Computed values

Formula & Functional & Remark & Result \\
\hline
vanadium on W's site beside C on S's site in free-standing monolayer 2H-WS2 & rev-vdW-DF2 & a lower bound, as the guest's own compounds aren't counted; not checked against measurements & formation energy when neutral (W-rich, with V from bcc V and C from graphite) 2.40 eV; formation energy when neutral (S-rich, with V from bcc V and C from graphite) 1.15 eV \\
free-standing 2H-phase MoTe$_2$ monolayer with one Te atom replaced by O$_2$ & r²SCAN+rVV10 & not checked against measurements & formation energy when neutral (from O2 gas and solid Te) -2.66 eV \\
an adatom of Li on free-standing monolayer 2H-WSe2 & HSE06 hybrid DFT & depends on the cell's size; not checked against measurements & formation energy when neutral (from bcc Li) 0.50 eV \\
Te substitutional at the S site of freestanding single-layer 2H-MoS$_2$ & rev-vdW-DF2 & a lower bound, as the guest's own compounds aren't counted; not checked against measurements & formation energy when neutral (Mo-rich, with Te from solid Te) -0.22 eV; formation energy when neutral (S-rich, with Te from solid Te) 1.12 eV \\
O$_2$ occupying one Se site in an unsupported 1T-phase ZrSe$_2$ monolayer & r²SCAN+rVV10 & depends on the cell's size; the same atoms are lower as another defect; a lower bound, as the guest's own compounds aren't counted; not checked against measurements & formation energy when neutral (Zr-rich, with O from O2 gas) -6.73 eV; formation energy when neutral (Se-rich, with O from O2 gas) -4.49 eV \\
an adatom of Ti on free-standing monolayer arsenene (buckled honeycomb) & r²SCAN+rVV10 & depends on the cell's size; not checked against measurements & formation energy when neutral (from hcp Ti) 0.99 eV \\
TiS$_3$ (monolayer, freestanding) with Ti in place of one inner S atom & r²SCAN+rVV10 & depends on the cell's size; the same atoms are lower as another defect; not checked against measurements & formation energy when neutral (from hcp Ti and α-S) 1.63 eV; formation energy when neutral (Ti-rich) 0.14 eV; formation energy when neutral (S-rich) 6.10 eV \\
Sb substitutional at the Se site of freestanding single-layer 2H-MoSe$_2$ & rev-vdW-DF2 & a lower bound, as the guest's own compounds aren't counted; not checked against measurements & formation energy when neutral (Mo-rich, with Sb from solid Sb) 1.09 eV; formation energy when neutral (Se-rich, with Sb from solid Sb) 2.01 eV \\
adsorbed In atom (In_ad) on free-standing monolayer 1T-HfS$_2$ & HSE06 hybrid DFT & depends on the cell's size; not checked against measurements & formation energy when neutral (from solid In) 0.46 eV \\
single-atom O adsorbate on free-standing puckered GeSe monolayer & r²SCAN+rVV10 & the same atoms are lower as another defect; not checked against measurements & formation energy when neutral (from O2 gas) -1.32 eV \\
substitutional Al on the B site (Al_B) in freestanding monolayer h-BN & HSE06 hybrid DFT & depends on the cell's size; a lower bound, as the guest's own compounds aren't counted; not checked against measurements & formation energy when neutral (B-rich, with Al from fcc Al) 2.73 eV; formation energy when neutral (N-rich, with Al from fcc Al) 0.06 eV \\
free-standing BiOCl monolayer with an O adatom & rev-vdW-DF2 & the same atoms are lower as another defect; not checked against measurements & formation energy when neutral (from O2 gas) 2.15 eV \\
Pd_Se in free-standing monolayer penta-PdSe$_2$ & HSE06 hybrid DFT & a hybrid suits the metal reservoir poorly; not checked against measurements & formation energy when neutral (from fcc Pd and solid Se) 1.86 eV; formation energy when neutral (Se-rich) 3.16 eV; formation energy when neutral (Pd-rich) 1.21 eV \\
SH on Se's site in free-standing monolayer 1T-PtSe2 & rev-vdW-DF2 & a lower bound, as the guest's own compounds aren't counted; not checked against measurements & formation energy when neutral (Pt-rich, with S from α-S and H from H2 gas) 0.26 eV; formation energy when neutral (Se-rich, with S from α-S and H from H2 gas) 0.70 eV \\
a vacancy of Se beside a vacancy of Se in the same plane in free-standing monolayer 1T-HfSe2 & HSE06 hybrid DFT & depends on the cell's size; not checked against measurements & formation energy when neutral (from solid Se) 7.31 eV; formation energy when neutral (Hf-rich) 2.67 eV; formation energy when neutral (Se-rich) 7.31 eV \\
free-standing InSe monolayer with an H adatom & HSE06 hybrid DFT & the same atoms are lower as another defect; not checked against measurements & formation energy when neutral (from H2 gas) 1.71 eV \\